DFT results

DFT (r2SCAN) gives post-perovskite NaNiF3 (element: Na) a calculated band gap with all the Na removed of 0.00 eV.